Calculated properties

Ge_Sn-doped Zn₂SnO₄ (P₄₁₂₂) at 12.5% site fraction, 1.5×10²¹ Ge/cm³, non-SOC calculation, ordered array of neutral impurities, host at its undoped r2SCAN lattice constants; HSE06 on r2SCAN geometries (remark: this method missed its lab check); calculated bandgap shift upon doping, measured between the host-like band edges: -0.026 eV
F-43m BAs with [C_As] = 2.3×10²¹ cm⁻³ (6.25% of As sites), non-SOC calculation, ordered array of neutral impurities, host at its undoped r2SCAN lattice constants; TASK on r2SCAN geometries (remark: the same calculation in HSE06 missed its lab check); calculated bandgap shift upon doping, measured between the host-like band edges: 0.012 eV
Hf_Sn-doped Zn₂SnO₄ (P₄₁₂₂) at 25% site fraction, 3.1×10²¹ Hf/cm³, non-SOC calculation, ordered array of neutral impurities, host at its undoped r2SCAN lattice constants; r²SCAN (remark: the same calculation in HSE06 missed its lab check); calculated bandgap shift upon doping, measured between the host-like band edges: 0.308 eV
F-43m GaP with [Si_Ga] = 1.5×10²¹ cm⁻³ (6.25% of Ga sites), non-SOC calculation, ordered array of neutral impurities, host at its undoped r2SCAN lattice constants; r²SCAN (remark: the same calculation in HSE06 missed its lab check); calculated bandgap shift upon doping, measured between the host-like band edges: -0.045 eV
SiGe (F-43m) with V replacing 3.12% of the Ge atoms (7.3×10²⁰ cm⁻³), neutral dopants arranged periodically in an ordered alloy, fixed undoped r2SCAN cell, without spin-orbit interaction; LAK on r2SCAN geometries (remark: the same calculation in HSE06 missed its lab check); calculated bandgap shift upon doping, measured between the host-like band edges: 0.107 eV
cubic SrTiO3 (Pm-3m) with Ta on 6.25% of the Ti sites (1.0×10²¹ cm⁻³), periodic array of neutral dopants, at the undoped r2SCAN lattice, no spin-orbit coupling; r²SCAN (remark: the same calculation in HSE06 missed its lab check; forms that distort the whole host were lower); calculated bandgap shift upon doping, measured between the host-like band edges: 0.127 eV
2H-MoTe2 (P63/mmc) with O on 6.25% of the Te sites (1.6×10²¹ cm⁻³), bulk layered crystal, periodic array of neutral dopants, at the undoped r2SCAN+rVV10 lattice, no spin-orbit coupling; HSE06 on r2SCAN+rVV10 geometries (remark: this method missed its lab check; other states lie between the host-like edges); calculated bandgap shift upon doping, measured between the host-like band edges: -0.193 eV
AlAs (F-43m) with Si on 6.25% of the As sites (1.4×10²¹ cm⁻³), periodic array of neutral dopants, at the undoped r2SCAN lattice, no spin-orbit coupling; r²SCAN (remark: the same calculation in HSE06 missed its lab check); calculated bandgap shift upon doping, measured between the host-like band edges: -0.178 eV